First-principles data

[SCAN] GeSi5C6 [P3m1]: effective mass of electrons = 0.44 mₑ
[PBEsol] stishovite (silicon(IV) oxide) [P4_2/mnm, no. 136]: effective mass of electrons = 0.43 mₑ [experiment: SiO2 (amorphous): electron mass = 0.5 m_e (film, tunnelling effective mass, thermally grown thin oxide, Fowler-Nordheim tunnelling)]
[SCAN] Al5P3Sb2 [R3m]: effective mass of electrons = 0.34 mₑ
[PBEsol] TiSiO4 (titanium orthosilicate) [C2/m, no. 12], +3% uniaxial strain parallel to [010]: effective mass of electrons = 1.24 mₑ
[PBEsol] SnSiO4 [F-43m], on the lattice of GeSiO4: effective mass of electrons = 0.59 mₑ
[LAK] HfZr2TiO8 [C222, no. 21], under biaxial strain of +3% in the (001) plane, other dimensions fixed: effective mass of electrons = 1.16 mₑ
[SCAN] LaNbO4 (lanthanum orthoniobate) [I4_1/a, no. 88]: effective mass of electrons = 3.26 mₑ
[PBEsol] ScZnAlO4 [R3m, no. 160], (0001) in-plane biaxial strain of -1%: effective mass of electrons = 0.40 mₑ
[rev-vdW-DF2] Hf3N2O3 [Cmcm, no. 63], +1.5% uniaxial strain parallel to [001]: effective mass of electrons = 0.90 mₑ
[LDA] ZnSiO3 [R32]: effective mass of electrons = 0.33 mₑ
[PBEsol] InGa2AlO6 [R3, no. 146], +2.25% [0001]/[11-20] shear strain: effective mass of electrons = 0.24 mₑ
[PBE] Cs2PbGeCl6 [P4/mmm, no. 123]: effective mass of electrons = 0.29 mₑ